HSE gives a near-interface Si-O bond in amorphous SiO2/β-Ga2O3(-201) (1.7 Å into the amorphous SiO2 from interface 1, total charge 0, reaction: Si-O + a free H atom → Si• + H-O) (remark: one path at one site in one model; the bonds that change differ from those named; an end point may not be fully relaxed; a higher saddle may be missing; more than one step, with one saddle converged; not checked against measurements) an E_TS − E(neutral site) − E(free H atom) of 1.18 eV.

r²SCAN gives a missing O atom near the interface of Al-doped HfO2/SiO2 on an Si(001) substrate (0.8 Å into the amorphous SiO2 from interface 2, the first interface of SiO2 with HfO2, total charge 0, reaction: Si-Si + a free H atom → Si• + H-Si, or a bridge of H) (remark: one path at one site in one model; may include a change elsewhere in the stack; not checked against measurements) an E_TS − E(neutral site) − E(free H atom) of 0.01 eV and a final-state energy relative to the neutral site and a free H atom of -0.94 eV.